the reaction CF3* → CF2* + F* on Mo(110) was studied in harmonic transition-state theory on RPBE//rev-vdW-DF2 (remark: further bonds break past the saddle), where its log10 of the forward rate coefficient in s⁻¹ at 200 °C equals 12.5, its log10 of the forward rate coefficient in s⁻¹ at 300 °C equals 12.6, its log10 of the forward rate coefficient in s⁻¹ at 400 °C equals 12.7 and its log10 of the reverse reaction rate per site in s⁻¹ at unit coverages and 300 °C equals 4.1.
Within harmonic transition-state theory on RPBE//rev-vdW-DF2, the reaction OBO* → BO* + O* on Ru(10-15) is found to have a log10 of the forward rate coefficient in s⁻¹ at 200 °C of 2.0, a log10 of the forward rate coefficient in s⁻¹ at 300 °C of 4.0, a log10 of the forward rate coefficient in s⁻¹ at 400 °C of 5.3 and a log10 of the reverse reaction rate per site in s⁻¹ at unit coverages and 300 °C of 1.4.